{"compound": "alpha-PbO", "system": "free-standing 2D crystal, 2-layer slab", "method": "DFT (PBE)", "E_vac − E_VBM [eV]": 4.27}
{"compound": "Ca2ZnN2", "space_group": "I4/mmm", "system": "neutral Zn vacancy, 25-atom cell", "method": "SCAN", "remark": "doubtful: the moment doesn't fit the electron count, so bands are partly filled on this k-mesh", "net spin magnetization integrated over the cell [μ_B]": 1.816, "max. atomic spin moment ms [μ_B]": 0.507}